Calculated properties

non-crystalline SiC hydrogenated to 42 at.% H (cell formula Si₄₀C₄₄H₆₀), reaction Si-C + HBr → Si-Br + H-C of one molecule with one Si-C bond, lowest found in a search over such bonds | PBE0-D3(BJ) on r2SCAN+rVV10 geometries (remark: the same calculation in r2SCAN+rVV10 missed its lab check on reaction energies; the glass is a bond-switching model) | reaction energy (from the free gas and the empty glass, negative if favourable) -1.64 eV
a-Si₄O₅N₂, reaction Si-N + HCl → Si-Cl + H-N of one molecule with one Si-N bond, at one 1.71 Å bond picked as typical, with the attacked Si bonded to 1 O and 3 N, and the leaving N to 3 Si at angles of 113° and 119° to the bond | r2SCAN on r2SCAN+rVV10 geometries (remark: the same calculation in r2SCAN+rVV10 missed its lab check on reaction energies; a learned potential made the glass; the attacked bond doesn't fully break) | reaction energy (from the free gas and the empty glass, negative if favourable) 1.46 eV
reaction Hf(NH2)Cp2* → Hf(NH2)(Cp)* + (Cp)* on Hf/N-terminated HfN(100) | rev-vdW-DF2 (remark: this method puts whole depositions too far uphill) | reaction energy (each species adsorbed separately) -0.45 eV
conversion of adsorbed HCOOH to adsorbed COOH plus adsorbed hydrogen on Ir(211) covered beforehand by 1.6 hfac per nm², 1.82 nm² cell, hfac: hexafluoroacetylacetonate | rev-vdW-DF2 (remark: not checked against measurements) | reaction energy (each species adsorbed separately) -0.79 eV
HCOOH* → HCO* + OH* on C₂H₅/Ru(101̄5) (C₂H₅ precoverage = 5.9 nm⁻²), 1.35 nm² cell | rev-vdW-DF2 (remark: not checked against measurements; the layer rearranges into a higher form than its reference, and a lower one may exist; the layer rearranges into a lower form than its reference; the layer has a lower arrangement that the search missed; the search may have missed a lower arrangement of the layer) | reaction energy (each species adsorbed separately) -0.69 eV
transfer of one hydrogen atom from HCOOH* to the surface, leaving HCOO*, on Rh(111) initially covered with 1.9 EtCp groups/nm², 1.57 nm² cell | optB88-vdW//rev-vdW-DF2 (remark: not checked against measurements) | reaction energy (each species adsorbed separately) -0.73 eV
OC(O)CC(O)O(ads) → CC(O)O(ads) + CO₂(ads) on Pt(111) | rev-vdW-DF2 (remark: not checked against measurements) | reaction energy (each species adsorbed separately) -0.87 eV
(2×1)-reconstructed Si₀.₅Ge₀.₅(100) surface with each dimer atom terminated by one hydrogen atom, etch step (*Ge)(*Si)(*SiH)GeH + H(g) → (*Si)(*SiH)GeH2 + *Ge• (H• breaking the Ge-Ge back bond), at a site with one Ge that starts bonded to H at 1.54, Si at 2.40, Si at 2.46 and Ge at 2.44 Å, whose 2.44 Å bond breaks, 1.22 nm² cell | RPBE//r2SCAN+rVV10 (remark: not checked against measurements; one random arrangement of the alloy) | reaction energy (from the separated reactants to the product) -0.88 eV
Si(110) terminated with one H per outermost Si atom, etch step (*Si)Si(OH)3 + OH(g) → *Si• + Si(OH)4(g) (OH• breaking the last Si-Si back bond; once the site has reacted with 2 H2O), 1.25 nm² cell | HSE06-D3(BJ)//r2SCAN+rVV10 (remark: not checked against measurements) | reaction energy (from the separated reactants to the separated products) -4.18 eV
CH₃CH₂CH₂(ads) → CH₃CHCH₂(ads) + H(ads) on Al-terminated Ni₂Al₃(101̄1) | rev-vdW-DF2 (remark: not checked against measurements) | reaction energy (each species adsorbed separately) -0.19 eV
α-cristobalite SiO2(101) with 4.9 single silanols per nm², reaction O-GaEt2* + O3 → O-GaEt(OOOEt)* (oxidant's insertion; following O-H* + GaEt3 → O-GaEt2* + C2H6; the grafted Ga is bonded to one O and one OH of the surface), 1.63 nm² cell | r2SCAN+rVV10 (remark: not checked against measurements) | reaction energy (from the separated reactants to the product) -3.28 eV | reaction energy (from the separated reactants to the product, at the best site found) -3.45 eV
the reaction HCOOH* → HCO* + OH* on Mo(110) precovered with 10.7 CO per nm², 1.12 nm² cell | r2SCAN+rVV10//rev-vdW-DF2 (remark: not checked against measurements) | reaction energy (each species adsorbed separately) -1.30 eV
the reaction Ru(acac)2(CO)2* + H* → Ru(acac)(CO)2* + Hacac* on Al-terminated RuAl(100), Hacac: acetylacetone (enol), acac: acetylacetonate | r2SCAN+rVV10//rev-vdW-DF2 (remark: this method puts whole depositions too far uphill) | reaction energy (each species adsorbed separately) -1.62 eV
decomposition of adsorbed Co(CH₂CHCH₂)(CO)₂ to adsorbed Co(CH₂CHCH₂)(CO) and adsorbed CO on Co/Si-terminated CoSi₂(110) | optB88-vdW//rev-vdW-DF2 (remark: this method puts whole depositions too far uphill) | reaction energy (each species adsorbed separately) -0.27 eV
a-Na₂Si₂O₅, reaction Na-O + H2 → Na-H + H-O of one molecule with one Na-O bond, at one 2.34 Å bond picked for a low transition state and for a low product, with the attacked Na bonded to 4 O, and the leaving O to 1 Si and 3 Na at angles of 101°, 104° and 135° to the bond | r2SCAN on r2SCAN+rVV10 geometries (remark: the same calculation in r2SCAN+rVV10 missed its lab check on reaction energies; a learned potential made the glass; other bonds change too; the search is unsure in glasses with a metal; the attacked bond doesn't fully break) | reaction energy (from the free gas and the empty glass, negative if favourable) 0.64 eV
reaction SiCl* + H* → HCl* + Si* on Ni/Si-terminated NiSi(010) (axes b < a < c) | RPBE//rev-vdW-DF2 (remark: not checked against measurements) | reaction energy (each species adsorbed separately) 1.62 eV